{"compound": "near-interfacial O_i defect in an a-HfO2/a-In3GaZn2O8 stack", "system": "d = 5.1 Å from interface 1 into a-HfO2, first shell: 2 Hf / 1 O (charge 0), 3 Hf (charge -2)", "method": "DFT-HSE06", "remark": "one site in one model; includes a wider rearrangement of the stack; this method missed its lab check", "effective correlation energy U (charge -1) [eV]": -0.42}
{"compound": "vacancy on the Si sublattice near the nitrided SiO2/4H-SiC interface on the polar faces", "system": "3.8 Å into the 4H-SiC from interface 2, the C face, (000-1), of 4H-SiC against nitrided SiO2, at a site bonded to 4 C", "method": "TASK", "remark": "one site in one model; a metastable level in HSE06; the defect moves or rebonds away from this site; the same calculation in HSE06 missed its lab check", "transition level above valence band of 4H-SiC (0/-1) [eV]": 0.87}
{"compound": "reaction MoO2(acac)2* → MoO(acac)2* + O* on Mo(110) precovered with 9.1 NH per nm²", "system": "1.75 nm² cell, acac: acetylacetonate", "method": "r2SCAN+rVV10//rev-vdW-DF2", "remark": "the same calculation in rev-vdW-DF2 missed its lab check on clean surfaces' barriers; the layer rearranges into a higher form than its reference, and a lower one may exist; the layer has a lower arrangement that the search missed; the barrier may be too high, as the path starts above the reactants' lowest state", "activation barrier from the adsorbed reactant [eV]": 2.43}
{"compound": "COH/Rh(100)", "method": "r2SCAN+rVV10//rev-vdW-DF2", "remark": "the same calculation in rev-vdW-DF2 missed its lab check", "formation energy (against CH4(g), H2O(g) and H2(g)) [eV]": 0.79}
{"compound": "O diffusion along the Σ7 (21-30)[0001] symmetric tilt grain boundary in hcp Ru", "method": "DFT-r2SCAN", "remark": "this method missed its lab check", "segregation energy from its most stable site in bulk Ru (negative if bound) [eV]": -2.04}
{"compound": "gallium zinc oxide (amorphous, 2 Ga per 1 Zn)", "system": "O atom (bonded to 2 Ga and 1 Zn; 3.78 Å from the defect) at interstitial H (charge +1; as a hydroxyl; nearest metals Zn at 2.3 Å, Ga at 2.4 Å, Zn at 2.5 Å, Ga at 2.7 Å and Ga at 3.2 Å)", "method": "LAK on r2SCAN geometries", "remark": "such values missed their lab check; a learned potential made the glass; includes a lasting rearrangement of the glass; the sign means little, as η is near 1", "quadrupole coupling C_Q of ¹⁷O [MHz]": 4.52}
{"compound": "OH/H2O-terminated GaN(0001) (3:1 ratio, one ligand on every top Ga)", "system": "etch step *Ga + *OH + HF(g) + HF(g) → *Ga-F + HF(g) + H2O(g) (HF turning OH into H2O, with a second HF as the proton's relay), lateral cell area of 1.05 nm²", "method": "HSE06-D3(BJ)//r2SCAN+rVV10", "remark": "not checked against measurements; other bonds change too; the polar slab has an unscreened field; the surface is metastable, as it has a lower form", "co-adsorption energy of both molecules before reaction (negative if bound) [eV]": -1.22}
{"compound": "the aqueous cleavage of the Sn-O bond of Sn(OH)3-OSn(OH)3 (a cluster model of SnO2) by NH2OH (by its O)", "system": "3 further explicit waters, etchant at 1 mol/L, a path on which the metal first binds the new group", "method": "ωB97M-V/SMD//B3LYP-D4", "remark": "this method missed its lab check; the metal has fewer neighbors than in many solids, so may react far more easily than its film; the metal may hold too few waters; ωB97M-V's barriers on metals are below measured ones; forms with a further bridge, which can be much lower, were left out", "Gibbs energy barrier at 25 °C (largest rise from the reactants or any minimum reached first) [kJ/mol]": 41.9, "log10 of the Eyring rate per bond in s⁻¹ (25 °C, 1 mol/L of etchant)": 5.5}
{"compound": "amorphous In-Zn oxide (In:Zn = 1:2)", "system": "Zn atom (bonded to 5 O; 3.35 Å from the defect) at an O vacancy holding one H (charge -1; as H on metal; the missing O was bonded to 3 Zn; nearest metals Zn at 1.7 Å, Zn at 1.7 Å, Zn at 2.8 Å, Zn at 3.1 Å and In at 3.1 Å)", "method": "DFT-r2SCAN", "remark": "not checked against measurements; a learned potential made the glass; it may ionize in a larger cell; metals trap two of the electrons, and in HSE06 such forms are almost never as stable as charge +1; includes a lasting rearrangement of the glass; without the cell's charged background, about 0.2 eV higher per unit of positive charge; with the core hole its sign may differ", "initial-state Zn 1s binding-energy shift (relative to its element's mean in the defect-free film) [eV]": -0.32, "initial-state Zn 1s binding-energy shift (relative to the same atom without the defect) [eV]": -0.28}
{"compound": "bare Ni(111)", "system": "ordered monolayer of the carboxylic acid C7H5F9O2 (R-COOH → RCOO* + ½ H2, R = 1H,1H,2H,2H-perfluorohexyl), 3.21 molecules per nm², 1 per cell", "method": "rev-vdW-DF2", "number of gauche bonds in the tails [per cell]": 0, "mean number of bonds to the surface [per molecule]": 2, "mean bond length from the molecule's O to the surface's Ni [Å]": 1.94}
{"compound": "the reaction RuCl3* → RuCl2* + Cl* on Al/Ru-terminated RuAl(110)", "method": "RPBE//rev-vdW-DF2", "remark": "this method puts whole depositions too far uphill", "reaction energy (each species adsorbed separately) [eV]": -0.59}
{"compound": "α-cristobalite SiO2(101) with 4.9 single silanols per nm²", "system": "band of the antisymmetric C-H stretch of CH3 bonded to N (the higher in wavenumber of 2 such; 5 modes per cell) at the reacting site after the step Mg-O-H* + Hf(NMe2)4 → Mg-O-Hf(NMe2)3* + HNMe2 (earlier: MgCp2 binds at O-H and loses Cp as CpH, then H2O replaces the grafted group's Cp with OH, releasing CpH), 1.6 nm² cell", "method": "DFT-PBEsol", "remark": "the product may have lower forms", "mean length of the stretching bonds [Å]": 1.105}